rev-vdW-DF2 run on Sc4InAl2GaN8 in P2/m (remark: doubtful: it includes the strain energy of another functional's geometry) finished: E_form = -1.30 eV/atom